4H-silicon carbide, Zn substitutional on Si, 4H polytype, charge +1, spin 3/2, on the hexagonal site of Si, about C3v symmetry, nucleus: C with 4 Si at 1.88 to 1.89 Å, 2.95 Å from the atom with the most spin, mean of 3 alike by PBEsol on HSE06 geometries → isotropic ¹³C hyperfine coupling a 1.96 MHz, axial ¹³C hyperfine coupling b (A∥ = a + 2b) 1.44 MHz, net spin on the atom (in its Voronoi cell) 0.044 electrons